DFT results

Q: What does r2SCAN+rVV10 give for C10H19Br2N3 (space group P21, #4)?
A: The bulk modulus K is 12 GPa.

Q: What does r2SCAN meta-GGA give for Dy3Ni7B2 (space group P63/mmc)?
A: The bulk modulus K is 151 GPa.

Q: What does r2SCAN meta-GGA give for La3Pd2Sn3 (space group Cmcm, #63)?
A: The bulk modulus K is 71 GPa.

Task: estimate the r2SCAN meta-GGA result for Au2CuSn (space group R3m, #160).
Answer: bulk modulus K 101 GPa

Task: estimate the r2SCAN+rVV10 result for Zn2InBi2 (space group I4/mmm, #139).
Answer: bulk modulus K 37 GPa

Q: What does r2SCAN+rVV10 give for WMoTe2Se2 (space group P3m1, #156)?
A: The bulk modulus K is 46 GPa.

Q: What does r2SCAN meta-GGA give for Ag4Zn (space group Immm, #71)?
A: The bulk modulus K is 105 GPa.

Q: What does r2SCAN meta-GGA give for BaMn2Al9 (space group P6/mmm, #191)?
A: The bulk modulus K is 72 GPa.